Calculated properties

Crystal, Space group, Case, Theory, Remark, Result
WMoP₂As₂, No. 8, "under biaxial strain of +2.25% in the (010) plane, other dimensions fixed", DFT-r2SCAN, -, "mean density of states in a window of roughly ±0.2 eV centred on EF 0.161 states/eV per atom; strain energy per atom 19.82 meV per atom; average in-plane normal stress (+ tensile, − compressive) 8.543 GPa"
BaPd5, P6/mmm, on the lattice of BaAu5, DFT-r2SCAN, -, mean density of states in a window of roughly ±0.2 eV centred on EF 1.066 states/eV per atom
Y2C electride, R-3m, +5.4% shear strain between [0001] and [11-20], HSEsol, -, mean density of states in a window of roughly ±0.2 eV centred on EF 0.507 states/eV per atom; average Fermi velocity 3.776 10⁵ m/s
Ba₂HfMoO₆, No. 225, -, r2SCAN+rVV10, "doubtful: a missing or small moment may come from starting with too little spin, or none", mean density of states in a window of roughly ±0.2 eV centred on EF 0.470 states/eV per atom